## monoclinic NiAsP (space group P2$_{1}$, no. 4)
DFT-r2SCAN results
total magnetic moment per atom: 0.00 μB/atom

## orthorhombic BaAl$_{2}$Te$_{4}$ (space group Ama2, no. 40)
r2SCAN+rVV10 results
D$_{calc}$: 4.68 g/cm^3
formation energy ΔE$_{cp}$ relative to the most competing phases: 20 meV atom⁻¹
cohesive energy: 3.86 eV/atom

## rhombohedral Ba$_{3}$Ho$_{2}$O$_{6}$ (space group R$\bar{3}$c, no. 167), compare: mixture
RPBE against the same mixture results
RPBE energy relative to the mixture of competing phases: 15 meV atom⁻¹

## monoclinic Co$_{2}$V$_{4}$O$_{13}$ (space group C2/m, no. 12)
r2SCAN+U results
total magnetic moment per atom: 0.00 μB/atom

## Sr6CoInSi (space group Immm)
DFT-r2SCAN results
total magnetic moment per atom: 0.31 μB/atom

## tetragonal cadmium telluromolybdate (space group P$\bar{4}$2$_{1}$m, no. 113)
DFT-PBE results
calculated VBM–CBM gap: 3.21 eV
measured: band gap = 3.59 eV (tetragonal)

## rhombohedral strontium fluoride chloride (space group R$\bar{3}$m, no. 166)
DFT-HSE06 results
calculated minimum direct energy gap: 6.86 eV

## La2Th2O7 (space group P-4m2)
DFT-HSE06 results
calculated minimum direct energy gap: 4.25 eV

## CaPtPb (space group Pnma)
DFT-r2SCAN results
total magnetic moment per atom: 0.00 μB/atom

## tetragonal disodium acetylide (space group I4$_{1}$/amd, no. 141)
DD-r2SCANH results
smallest vertical gap relative to the band gap E$_{g}$, both from DD-r2SCANH: 0.00 eV

## Na4Hg3O4 (space group P4/mmm)
r2SCAN+rVV10 results
D$_{calc}$: 7.02 g/cm^3
formation energy ΔE$_{cp}$ relative to the most competing phases: 25 meV atom⁻¹
cohesive energy: 2.75 eV/atom

## K2NiCl6 (space group Fm-3m)
r2SCAN+rVV10 results
formation energy from the elements: -1.48 eV/atom